Simulation summary

formula & space group & case & functional & result & experiment \\
\hline
Co$_{3}$NiCu$_{2}$ & No. 8 & -2% uniaxial strain along [010] & GGA-PBE & net magnetization 0.91 μB/atom & - \\
Hf$_{3}$ZrO$_{8}$ & No. 121 & +3% biaxial strain in the (100) plane & PET-MAD-S 1.6 (machine-learned potential) & V/N 11.7 Å^3/atom & - \\
Sr$_{2}$NiP$_{2}$O$_{8}$ & No. 12 & - & PBE+U & highest spin moment of any atom 1.800 Bohr magnetons & - \\
15R-SiC & - & +1% biaxial strain in the (0001) plane & BLYP+D3(BJ) & electron effective mass m* 0.37 mₑ & unstrained SiC (15R, R3m): electron mass = 1 m_e \\